triclinic rubidium potassium mercury fluoride (Rb$_2$KHgF$_6$) in P$\bar{1}$ by r2SCAN → size of the spin moment per mercury atom with spin-orbit interaction included 0.34 μB, net spin moment with SOC 0.97 μB per formula unit
orthorhombic yttrium bismuth iridium oxide (Y$_2$BiIrO$_8$) in Cmmm, T = 600 K by r2SCAN → lattice thermal conductivity (k$_L$) 6.5 W m⁻¹ K⁻¹, isotopically pure κ$_{ph}$ 6.5 W m⁻¹ K⁻¹, κ$_{lat}$ (grain size 100 nm) 4.8 W m⁻¹ K⁻¹, thermal diffusivity α (lattice only) 2.3 mm²/s, volumetric heat capacity at constant volume 2.83 MJ/(m³ K), heat-capacity-weighted anharmonic linewidth-to-frequency ratio in percent 3.4